Calculated properties

vanadium dioxide [I4/m] (at 5 GPa) was studied in LDA, where its maximum site-projected spin moment equals 1.105 Bohr magnetons.
FePtNi6 [Fm-3m] (+1% biaxial strain in the (111) plane) was studied in PBE, where its net magnetization equals 0.87 μ_B/atom.
In the lab, Si (Fd-3m) shows a shear modulus of 64.1 GPa, a Young's modulus of 169 GPa (single crystal, bulk crystal), a Poisson's ratio of 0.23 (substrate, approximate), a longitudinal speed of sound of 8.95 km/s (298 K, isotropic average from elastic moduli) and a transverse speed of sound of 5.32 km/s (298 K, quasi-isotropic). In the lab, Si (cubic, Fd-3m) shows a Knoop hardness of 1150 kgf/mm² (298 K). Within r²SCAN, silicon [Ia-3] (remark: doubtful) is found to have a Voigt–Reuss–Hill shear modulus of 68.96 GPa, an aggregate Young's modulus Y (VRH) of 165.9 GPa, a Poisson's ratio (Hill) of 0.203, an empirically predicted hardness H_V of 10.41 GPa, a polycrystalline longitudinal sound velocity of 8.525 km s⁻¹ and a transverse elastic wave velocity in the polycrystal of 5.205 km s⁻¹.
Mn2Ni4InGa [R-3m] was studied in PBEsol, where its lattice parameter a equals 4.116 angstrom, its cell length c equals 20.36 angstrom, its mass density equals 8.825 g/cm³ and its average nearest-neighbor distance ⟨d_NN⟩ equals 2.448 angstrom.
Within r²SCAN, GeSi2C2Sn [Imm2] (+1.5% biaxial strain in the (010) plane) is found to have a distance from tin to the furthest atom in its first coordination sphere of 2.393 angstrom and an ε_zz (z normal to the (010) plane) of -1.276 %.
Within SevenNet-0 (machine-learned potential), Ni2PBr [P-6m2] is found to have an atomic volume of 15.4 Å³ per atom.
Within r2SCAN+D3(BJ), niobium(V) oxychloride [P4_2/mnm] (-3.6% biaxial strain in the (001) plane, other dimensions held) is found to have an average nearest-neighbor distance ⟨d_NN⟩ of 2.181 angstrom, a shortest Cl–X distance (X in the first shell) of 2.268 angstrom and a distance from chlorine to the furthest atom in its first coordination sphere of 2.547 angstrom.
Within PBEsol, a sheet of Au2AlGaSe2Te2 is found to have a calculated energy band gap of 0.39 eV.
Within PBE, FeCoB2 [Amm2] is found to have a lattice parameter a of 3.002 angstrom, a b-axis length of 2.869 angstrom, a cell length c of 7.311 angstrom, a mass density of 7.194 g/cm³, an average nearest-neighbor distance ⟨d_NN⟩ of 1.967 angstrom and a shortest B–X distance (X in the first shell) of 1.836 angstrom.
Within PBE, CoNiGeSi [P2_1] (+1.5% biaxial strain in the (010) plane) is found to have a DOS within ~0.2 eV of E_F of 0.455 states/eV per atom.
Within PBEsol, YSc2InN4 [I-4m2] is found to have an atomic volume of 12.4 Å³ per atom.
Within PBE+D3(BJ), InAuO [Cmme] (at 1.5 GPa) is found to have a calculated energy band gap of 0.00 eV.
GaAlP2 [P3m1] (-2.4% biaxial strain in the (11-20) plane) was studied in PBE, where its lattice parameter a equals 3.830 angstrom, its cell length c equals 6.236 angstrom, its mass density equals 3.262 g/cm³, its average nearest-neighbor distance ⟨d_NN⟩ equals 2.348 angstrom, its shortest Al–X distance (X in the first shell) equals 2.345 angstrom and its distance from aluminum to the furthest atom in its first coordination sphere equals 2.363 angstrom.
When NiAl (B2, Pm-3m) at ambient pressure is measured, a = 2.887 Å and the density is 5.9 g/cm³ (approximate). B2 NiAl [Pm-3m] (at 4 GPa) was studied in r²SCAN, where its lattice parameter a equals 2.841 angstrom, its mass density equals 6.204 g/cm³, its average nearest-neighbor distance ⟨d_NN⟩ equals 2.460 angstrom, its shortest Al–X distance (X in the first shell) equals 2.460 angstrom, its distance from aluminum to the furthest atom in its first coordination sphere equals 2.460 angstrom and its volumetric change equals -2.130 %.
Within r²SCAN, In2GaSb3 [Cc] (-0.5% biaxial strain in the (010) plane) is found to have a lattice parameter a of 13.50 angstrom, a b-axis length of 7.857 angstrom, a cell length c of 8.654 angstrom, a mass density of 5.619 g/cm³, an average nearest-neighbor distance ⟨d_NN⟩ of 2.709 angstrom and a shortest Sb–X distance (X in the first shell) of 2.646 angstrom.
Within LDA, InAl4Sb5 [Cm] (on the lattice of InGa4Sb5) is found to have a calculated direct band gap of 1.217 eV.